crystal	space group	functional	calculated E_gap [eV]
Ti3MoN2	Imm2	revTPSS	0.0